Calculated properties

Ti7W6 [R-3m, #166] by SevenNet-l3i5 (machine-learned potential) → incompressibility 164 GPa
CaGeTe2 [P4/mmm, #123] by r2SCAN → incompressibility 45 GPa
TaW5Mo [Fmm2] by EAM (force field) → incompressibility 286 GPa
FeNi6Cu [P4/mmm, #123] by PBEsol → incompressibility 220 GPa
Nb [Fd-3m, #227] by ADP (force field) → incompressibility 163 GPa; vs experimental value: Nb (Im-3m): bulk modulus = 170.2 GPa (298 K, isothermal)
Sr3MgFe2O9 [P3m1, #156] by PET-OMat-S (machine-learned potential) → incompressibility 106 GPa
WMo8 [I4/mmm] by PET-OMat-S (machine-learned potential) → incompressibility 252 GPa
Sc4HfCd5 [P4/mmm] by r2SCAN → incompressibility 79 GPa
TaMoIrRh [Pmmm, #47], on the lattice of WMoIrRh by HSE06 → incompressibility 351 GPa
Fe3MnPtNi7 [Pmmm, #47] by r2SCAN → incompressibility 196 GPa
GeSi4C [Imm2, #44] by PET-OMat-S (machine-learned potential) → incompressibility 103 GPa
wolframite-type GaTaO4 [P2/c] by PET-OMAD-S (machine-learned potential) → incompressibility 206 GPa